We ran HSE06 hybrid DFT on beryllium- and hafnium-codoped wurtzite GaN, with 4.17% and 4.17% of cation sites occupied, respectively (fully relaxed, single Ga44Be2Hf2N48 SQS) (remark: not checked against measurements) and found that its v_L along c at constant D is 7.83 km/s. When wurtzite GaN alloyed with Fe at 4.17% of the cation sites (fully relaxed, single Ga46Fe2N48 SQS) is calculated with DFT (PBEsol) (remark: not checked against measurements), the v_L along c at constant D is 7.91 km/s. We ran DFT (PBEsol) on La-doped wurtzite Zn0.67Mg0.33O with La on 4.17% of cation sites and charge-compensating vacancies on 2.08% of cation sites (fully relaxed, single Zn29Mg16La2O48 SQS) (remark: not checked against measurements) and found that its v_L along c at constant D is 6.23 km/s. When wurtzite ZnO with Cd on 8.33% of the cation sites ((0001) film at -1% biaxial strain, one quasi-random Zn44Cd4O48 cell) is calculated with DFT (PBEsol) (remark: not checked against measurements; the gap is narrow, which makes responses unsure), the v_L along c at constant D is 6.33 km/s.